r2SCAN + SOC run on Ca4Al6O12(SO4) [I-4] finished: valence-band spin splitting Δ_v = 0.00 meV, conduction-electron spin splitting = 0.00 meV